Within PBEsol, for the best-conducting or the mean polarisation, CoPbGe in F-43m (wavelength: 555, thickness: 200) (remark: above a zero of ε1 at 2.14 eV that is too damped to count) is found to have a lowest plasmon energy (best-conducting or mean polarization) of 14.63 eV.
La3TeS2 in P-3m1 was studied in r²SCAN+rVV10, for the best-conducting or the mean polarisation (remark: above a zero of ε1 at 2.15 eV that is too damped to count), where its lowest plasmon energy (best-conducting or mean polarization) equals 11.48 eV.